First-principles data

compound, symmetry, case, functional, remark, result
monoclinic BiSbSeTe2, No. 8, "atomically thin sheet, thickness of 2 layers", r²SCAN+D3(BJ), doubtful, E_vac − E_VBM 5.69 eV
GaAlSb2, I-42d, -, HSE06, -, length of lattice vector a 6.155 angstrom; c-axis length 12.31 angstrom; crystal density 4.845 g cm⁻³; avg. NN distance r_NN 2.663 angstrom; minimum atomic pair distance r_min 2.660 angstrom
monoclinic AuCuF6, No. 14, -, r2SCAN, -, Voigt–Reuss–Hill shear modulus 20.35 GPa; Young's modulus (Voigt–Reuss–Hill average) 47.72 GPa; Poisson's ratio (Voigt–Reuss–Hill average) 0.172; polycrystalline longitudinal elastic wave velocity v_l 3.062 km/s; isotropic aggregate V_S 1.927 km/s; elastic-constant Debye temperature T_D 260.9 K
hexagonal RuB, No. 187, "Zn-for-Ru substitution (Zn(Ru)), dopant: Zn, 12.5%", PBEsol, -, density of states N(E) averaged over approximately E_F ± 0.4 eV 0.246 states/eV per atom